compound & symmetry & functional & remark & result \\
\hline
Mg2ZrO4 & No. 12 & LDA+U & - & harmonic mean of the directional hole effective masses 0.987 m_e \\
Mo3TeS2Se3 & No. 8 & LDA & - & harmonic mean of the directional hole effective masses 0.935 m_e; ΔH_mix relative to MoSSe (Cm) and MoTeSe (Cm) 0.166 meV/atom \\
RbK3AuICl2 & No. 6 & SOGGA & - & harmonic mean of the directional hole effective masses 1.583 m_e \\
GaAlNP & No. 9 & LDA & doubtful & harmonic mean of the directional hole effective masses 0.421 m_e \\